First-principles data

Compound	Space group	Functional	Result
tetragonal TlPt5As	P4/mmm, #123	r²SCAN	occupation n_5d per Pt atom 9.0; mean energy of the filled platinum 5d states measured from the Fermi level -3.33 eV; occupation n_6s per Tl atom 1.3; mean energy of the filled thallium 6s states measured from the Fermi level -7.72 eV; occupation n_6p per Tl atom 2.1; mean energy of the filled thallium 6p states measured from the Fermi level -4.70 eV
Li4MnCr3O8	C2/m	r2SCAN+U	occupation n_3d per Mn atom 5.0; manganese 3d band centre (filled states only, valence band top at zero) -4.06 eV; occupation n_3d per Cr atom 4.1; chromium 3d band centre (filled states only, valence band top at zero) -2.71 eV; occupation n_2p per O atom 5.1; oxygen 2p band centre (filled states only, valence band top at zero) -3.95 eV